We ran r²SCAN+U on BaTi2(P2O7)2 [C2/c] and found that its hole effective density of states (Nv) at 300 K is 1.7e+20 per cm³, its separation of the two highest valence bands in the VBM spin channel is 0.00 eV and its magnitude of the VBM offset between spin channels is 2.51 eV.
We ran r²SCAN+rVV10 on C10H5ClO3 [P-1] and found that its effective mass of holes in a direction inclined at 8° to [10−1] is 17 m_0 and its effective mass of holes in a direction inclined at 26° to [1−10] is 34 m_0.
We ran HSE06 on Cs3Rb2UO6 [C2/m] and found that its calculated energy gap is 0.80 eV.
We ran HSE06 on KGeIO6 [P312, No. 149] and found that its calculated E_g^dir is 4.76 eV, its calculated band gap with SOC is 4.65 eV and its calculated minimum direct band gap with spin-orbit coupling is 4.76 eV.
We ran r²SCAN on Fe4Rh [C2/m] and found that its Fe 3d partial density of states at the Fermi level per eV per Fe atom is 0.36 and its Rh 4d partial density of states at the Fermi level per eV per Rh atom is 0.26.
When Ba2Pd5Sb4 [Fmmm, No. 69] is calculated with r²SCAN+rVV10, the Sb NQCC (absolute value) is 131 MHz and the position of the highest-frequency peak in the antimony NQR spectrum is 35.3 MHz.
When Ba2CaZn3 [Cmmm, No. 65] is calculated with r²SCAN, the absorption cross section per unit volume of a small sphere in water from 400 to 700 nm is 35 μm²/μm³ and the absorption cross section per unit volume of a small sphere in water from 700 to 1350 nm is 6.9 μm²/μm³.
When ZnInMoF6 [P312] is calculated with r²SCAN+U, the hole effective density of states (Nv) at 300 K is 8.7e+19 per cm³, the separation of the two highest valence bands in the VBM spin channel is 0.50 eV and the magnitude of the VBM offset between spin channels is 0.35 eV.
When Sr2AuZn [P21/m] is calculated with r²SCAN, the T_vis of a 10 nm film is 52 %, the bandwidth of hyperbolic dispersion is 0.00 eV and the average interband ε₂ between 800 and 2500 nm is 33.
When Ni4ZnGa3 [P4/mmm] is calculated with r²SCAN, the plasma frequency is 6.82 eV, the rms band velocity at the Fermi level is 6.79 ×10⁵ m/s, the resistivity–mean free path product (ρλ) is 7.34 ×10⁻¹⁶ Ω m², the plasma frequency along the direction where it is lowest is 6.77 eV, the highest plasma frequency ω_p in any direction is 6.85 eV and the product of bulk resistivity and mean free path (ρ_0λ) along the optimal axis is 7.23 ×10⁻¹⁶ Ω m².
We ran r²SCAN+U on FeInO3 [R-3, No. 148] and found that its stiffness coefficient c15 is 10.8 GPa.
We ran r²SCAN on LaZrSbO6 [P-31c, No. 163] and found that its NN Sb–O separation is 1.99 angstrom, its NN Zr–O separation is 2.10 angstrom and its NN La–O separation is 2.47 angstrom.
When CaRh2Ga3 [P6/mmm] is calculated with r²SCAN, the L* is 79, the CIE 1976 a* coordinate is 3, the b* (CIELAB color) is 12 and the CIELAB chroma C* is 12.
We ran r²SCAN on V2Mo [C2/m, No. 12] and found that its ħω_p (intraband, unscreened) is 6.71 eV, its lowest bare plasma energy over all polarisations is 5.94 eV, its lowest-energy plasmon is 11.08 eV, its −Re(ε)/Im(ε) at a wavelength of 633 nm is 0.05, its percentage of solar radiation absorbed by an opaque slab is 34 % and its T_vis of a 10 nm film is 15 %.
When Li2NiTiO4 [P2/m, No. 10] is calculated with r²SCAN+U, the n-type DOS effective mass is 5.8 m_0, the conduction-band effective DOS at 300 K is 3.5e+20 per cm³, the gap to the next-higher conduction band in the same spin channel is 0.00 eV, the effective mass of holes is 2.8 m_0, the effective hole mass for density of states calculations is 6.8 m_0 and the hole effective density of states (Nv) at 300 K is 4.5e+20 per cm³.
We ran r²SCAN on CrCoRh6 [P4/mmm, No. 123] and found that its Cr 3d partial density of states at the Fermi level per eV per Cr atom is 0.75, its Co 3d partial density of states at the Fermi level per eV per Co atom is 0.93 and its Rh 4d partial density of states at the Fermi level per eV per Rh atom is 0.81.
We ran r²SCAN on Cu11Al9 [C2/m, No. 12] and found that its ⟨V_Bader⟩(Cu) is 17.3 Å^3 and its ⟨V_Bader⟩(Al) is 8.9 Å^3.
We ran r²SCAN on AgNbF6 [R-3, No. 148] and found that its E_form is -2.85 eV atom⁻¹.
When V3Ru [Cmcm, No. 63] is calculated with r²SCAN, the bandwidth of hyperbolic dispersion is 0.00 eV and the average interband ε₂ between 800 and 2500 nm is 58.
We ran r²SCAN + spin-orbit coupling on SiS2 [P21/c] and found that its SOC-induced valence-band spin splitting is 0.00 meV, its k-linear spin-splitting coefficient of the valence band is 0.00 eV Å, its spin splitting Δ_CB is 0.00 meV and its spin-splitting parameter α of the conduction band is 0.00 eV Å.
When CaRu2Sb2 [I4/mmm, No. 139] is calculated with HSE06, the calculated energy gap is 0.00 eV.
We ran r²SCAN on Sc2InGa [P4/mmm] and found that its NN Sc–Ga separation is 2.93 angstrom and its smallest indium–indium separation d_min is 3.13 angstrom.
When Y2MgZn3Ga4 [P-4m2, No. 115] is calculated with r²SCAN, the 4p orbital population per Ga atom (occupied states) is 2.9 and the Ga 4p-band center vs. E_F (occupied states) is -2.84 eV.
We ran r²SCAN on NaLu(SeO4)2 [C2/m] and found that its electron effective mass m_e* along the b direction is 0.46 m_0, its electron effective mass at 8° from the normal to the bc plane is 0.64 m_0 and its electron m* at 8° relative to the c axis is 0.72 m_0.
We ran r²SCAN on Cu6Zn6Sn [Immm] and found that its reflectivity at 450 nm is 73 %, its reflectivity at 550 nm is 77 %, its reflectivity at 633 nm is 80 % and its reflectivity at 650 nm is 81 %.
We ran HSE06 on CsH2PO3 [P2_1/c, No. 14] and found that its calculated energy gap is 7.90 eV.
When (NO2)ClO4 [C2/c] is calculated with r²SCAN+rVV10, the energy offset between the first and second valence bands is 0.00 eV.
When BaLaAg10 [Pmmm] is calculated with r²SCAN, the absorption cross section per unit volume of a small sphere in water from 400 to 700 nm is 43 μm²/μm³ and the absorption cross section per unit volume of a small sphere in water from 700 to 1350 nm is 4.8 μm²/μm³.
When La2HfPt3Ge4 [P-4m2, No. 115] is calculated with r²SCAN, the ⟨V_Bader⟩(La) is 21.5 Å^3, the ⟨V_Bader⟩(Hf) is 15.4 Å^3, the ⟨V_Bader⟩(Pt) is 24.1 Å^3 and the ⟨V_Bader⟩(Ge) is 17.9 Å^3.
When PuPO [Cmcm] is calculated with r²SCAN, the V_zz(P) is 9.23 ×10²¹ V/m², the phosphorus electric field gradient (EFG) asymmetry parameter is 0.25, the V_zz(O) is 0.44 ×10²¹ V/m², the oxygen electric field gradient (EFG) asymmetry parameter is 0.25, the O NQCC (absolute value) is 0.270 MHz and the position of the highest-frequency peak in the oxygen NQR spectrum is 0.080 MHz.
We ran r²SCAN on Sr4ZnGa3 [Imm2] and found that its stiffness coefficient c44 is 18.3 GPa, its stiffness coefficient c55 is 16.8 GPa and its stiffness coefficient c66 is 26.7 GPa.
We ran r²SCAN shifted to the HSE06 gap + spin-orbit coupling on NaPb2BiCl8 [P2/m, No. 10] and found that its refractive index (589 nm, 33° from c) is 2.13, its n_b(589 nm) is 2.15 and its refractive index for 589 nm light polarised at an angle of 33° to the a-axis is 2.16.